Computed values

Formula, Space group, Functional, Remark, B/G ratio, Longitudinal wave velocity [km s⁻¹], Transverse elastic wave velocity vt [km s⁻¹], vm [km s⁻¹], Debye temperature θD [K], "κph,min [W/m-K]"
KAl9O14, P21/c, r²SCAN, -, 1.87, 9.35, 5.23, 5.82, 784, 2.3
orthorhombic CaLaAu3, Cmcm, r²SCAN, "metallic, and in good metals electrons carry most of the heat", 5.07, 2.87, 1.13, 1.28, 131, 0.34
tetragonal Sc5Ga4Al, P4/mmm, r²SCAN, "metallic, and in good metals electrons carry most of the heat", 2.26, 5.29, 2.79, 3.12, 350, 0.86
tetragonal CaYRh, I4mm, r2SCAN+rVV10, "metallic, and in good metals electrons carry most of the heat", 2.30, 3.91, 2.05, 2.29, 231, 0.51
orthorhombic Er3Os, Pnma, r²SCAN, "metallic, and in good metals electrons carry most of the heat", 2.15, 3.24, 1.74, 1.94, 196, 0.43
calcium ferrite-type CaAl2O4, Pnma, r²SCAN, -, 1.49, 9.87, 5.87, 6.50, 917, 2.7
orthorhombic AgInZrS4, Imma, r²SCAN, -, 3.35, 4.66, 2.16, 2.43, 255, 0.62
monoclinic C12H18O4, Cc, r2SCAN+rVV10, -, 1.99, 3.93, 2.15, 2.40, 355, 1.1
monoclinic C14H11NO, P2_1, r2SCAN+rVV10, -, 3.50, 3.56, 1.62, 1.83, 255, 0.83
tetragonal FeNi8, I4/mmm, r²SCAN, "metallic, and in good metals electrons carry most of the heat", 2.02, 6.31, 3.45, 3.84, 521, 1.5
rhombohedral CsClF6, R-3m, r²SCAN, -, 2.34, 2.51, 1.31, 1.47, 167, 0.42
Al8C3N4, R-3m, r²SCAN, "metallic, and in good metals electrons carry most of the heat", 1.61, 10.4, 6.08, 6.75, 903, 2.5
monoclinic Sc4Ir2In5, P2/m, r²SCAN, "metallic, and in good metals electrons carry most of the heat", 1.98, 4.08, 2.24, 2.50, 269, 0.62
monoclinic Ba2Ca3Rh2, C2/m, r²SCAN, "metallic, and in good metals electrons carry most of the heat", 1.98, 2.98, 1.64, 1.82, 170, 0.34
orthorhombic Na2SiAs2, Ibam, r²SCAN, -, 2.60, 3.82, 1.92, 2.16, 223, 0.51
Ta2Nb5Al, I4/mmm, r²SCAN, "metallic, and in good metals electrons carry most of the heat", 3.80, 4.85, 2.14, 2.41, 275, 0.74
orthorhombic MnGaAl3, Imma, r²SCAN, "metallic, and in good metals electrons carry most of the heat", 1.67, 5.92, 3.41, 3.79, 450, 1.1
TlAgSe, Pnma, r²SCAN, -, 3.45, 2.67, 1.22, 1.38, 141, 0.34
triclinic C9H11FN2O3, P-1, r2SCAN+rVV10, -, 2.19, 3.84, 2.04, 2.28, 333, 1.1
Ca2Mg3Ag, P63/mmc, r²SCAN, "metallic, and in good metals electrons carry most of the heat", 1.97, 4.67, 2.57, 2.86, 288, 0.62
cubic Hg3Te2Br2, I2_13, r2SCAN+rVV10, -, 3.78, 1.99, 0.88, 1.00, 94, 0.21
tetragonal Hf4FeCo3, I4/mmm, r²SCAN, "metallic, and in good metals electrons carry most of the heat", 1.83, 4.62, 2.60, 2.89, 343, 0.87
LaPt2AlSi, P4/nmm, r²SCAN, "metallic, and in good metals electrons carry most of the heat", 3.63, 4.32, 1.94, 2.19, 245, 0.64
hexagonal Ti6RhBi2, P-62m, r²SCAN, "metallic, and in good metals electrons carry most of the heat", 2.31, 4.61, 2.42, 2.70, 302, 0.74